Formula & Space group & Method & Result \\
\hline
KLu2AuO4 & P-3m1 & an optimally tuned hybrid (PBE-based, with a spin-orbit correction) & min. direct gap minus E$_g$ (optimally tuned hybrid DFT) 0.00 eV \\
RbTaF6 & Fm-3m & an optimally tuned hybrid (PBE-based, with a spin-orbit correction) & min. direct gap minus E$_g$ (optimally tuned hybrid DFT) 0.00 eV \\
tetragonal PdCs2I4 & P4/mmm, tetragonal & an optimally tuned hybrid (PBE-based, with a spin-orbit correction) & min. direct gap minus E$_g$ (optimally tuned hybrid DFT) 0.37 eV \\
Cs3Sb2Cl9 & R3m & an optimally tuned hybrid (PBE-based, with a spin-orbit correction) & min. direct gap minus E$_g$ (optimally tuned hybrid DFT) 0.51 eV \\
Li$_3$PO$_2$F$_4$ & Ama2 & an optimally tuned hybrid (PBE-based) & min. direct gap minus E$_g$ (optimally tuned hybrid DFT) 0.08 eV; tuned short-range exact-exchange admixture 41.6 %; second central moment of the Wannier function used in the tuning procedure 1.19 Å² \\
Zn$_2$SiS$_4$ & Pmn2$_1$ & an optimally tuned hybrid (PBE-based, with a spin-orbit correction) & min. direct gap minus E$_g$ (optimally tuned hybrid DFT) 0.03 eV \\
Pt$_2$SeBr$_2$ & I$\bar{4}$m2 & an optimally tuned hybrid (PBE-based, with a spin-orbit correction) & min. direct gap minus E$_g$ (optimally tuned hybrid DFT) 0.38 eV \\
NaCaP & F-43m & an optimally tuned hybrid (PBE-based) & min. direct gap minus E$_g$ (optimally tuned hybrid DFT) 0.20 eV; tuned short-range exact-exchange admixture 33.6 %; second central moment of the Wannier function used in the tuning procedure 2.87 Å² \\
MgGa2Te4 & I-4 & an optimally tuned hybrid (PBE-based, with a spin-orbit correction) & min. direct gap minus E$_g$ (optimally tuned hybrid DFT) 0.26 eV \\
Cs$_2$TlYI$_6$ & Fm$\bar{3}$m & an optimally tuned hybrid (PBE-based, with a spin-orbit correction) & min. direct gap minus E$_g$ (optimally tuned hybrid DFT) 0.00 eV \\
Pt$_3$S$_2$Cl$_2$ & Immm & an optimally tuned hybrid (PBE-based, with a spin-orbit correction) & min. direct gap minus E$_g$ (optimally tuned hybrid DFT) 0.42 eV \\
K$_2$NaOF & P4/nmm & an optimally tuned hybrid (PBE-based) & min. direct gap minus E$_g$ (optimally tuned hybrid DFT) 0.00 eV; tuned short-range exact-exchange admixture 28.3 %; second central moment of the Wannier function used in the tuning procedure 1.14 Å² \\